Crystal	Space group	experiment	Method	Result
Mn<sub>3</sub>Fe	Pmmm, No. 47	-	PBEsol+DMFT at 600 K with a fixed double counting, paramagnetic	paramagnet's gap by DMFT 0.0 eV; largest instantaneous local moment along one axis by DMFT 3.40 μB; paramagnet's largest lasting local moment along one axis by DMFT 3.11 μB
SrZnAsF	P4/nmm, No. 129	-	diffusion Monte Carlo on cohesion (with LDA's fixed nodes, against r2SCAN)	correction by diffusion Monte Carlo to the cohesive energy -0.16 eV per atom
wurtzite magnesium telluride	P6<sub>3</sub>mc, No. 186	band gap 3.49 eV (β, wurtzite, direct)	HSE06	calculated least direct gap 3.31 eV; calculated band gap with spin-orbit coupling 3.03 eV
Mo<sub>3</sub>Si<sub>4</sub>	I4/mmm, No. 139	-	r2SCAN+DMFT at 600 K with a fixed double counting, paramagnetic	paramagnet's gap by DMFT 0.0 eV; mass enhancement by DMFT 1.08; electronic heat capacity coefficient γ by DMFT, per formula unit 4.0 mJ/(mol K²); instantaneous local moment by DMFT 1.705 μB; lasting local moment by DMFT 0.00 μB